Q: What does r²SCAN + SOC give for electrons in LiB2N2H11 in P21/c, No. 14?
A: The Seebeck coefficient at 900 K (doping 1e+18 per cm³) is -750 μV/K, the Seebeck coefficient at 900 K (doping 1e+19 per cm³) is -552 μV/K, the Seebeck coefficient at 900 K (doping 1e+20 per cm³) is -354 μV/K and the Seebeck coefficient at 900 K (doping 1e+21 per cm³) is -160 μV/K.

Task: estimate the r²SCAN + SOC result for electrons in Zn(N3)2 (zinc diazide) in C2, No. 5.
Answer: Seebeck coefficient at 900 K (doping 1e+18 per cm³) -727 μV/K, Seebeck coefficient at 900 K (doping 1e+19 per cm³) -529 μV/K, Seebeck coefficient at 900 K (doping 1e+20 per cm³) -330 μV/K and Seebeck coefficient at 900 K (doping 1e+21 per cm³) -136 μV/K

Q: What does HSE06 + SOC give for holes in SrMg2CrN4 in Pmn21, No. 31?
A: The Seebeck coefficient at 900 K (doping 1e+18 per cm³) is 795 μV/K, the Seebeck coefficient at 900 K (doping 1e+19 per cm³) is 597 μV/K, the Seebeck coefficient at 900 K (doping 1e+20 per cm³) is 400 μV/K and the Seebeck coefficient at 900 K (doping 1e+21 per cm³) is 215 μV/K.

Q: What does HSE06 + SOC give for holes in PdPtS2 in Pmmm, No. 47?
A: The Seebeck coefficient at 900 K (doping 1e+18 per cm³) is 538 μV/K, the Seebeck coefficient at 900 K (doping 1e+19 per cm³) is 538 μV/K, the Seebeck coefficient at 900 K (doping 1e+20 per cm³) is 346 μV/K and the Seebeck coefficient at 900 K (doping 1e+21 per cm³) is 171 μV/K.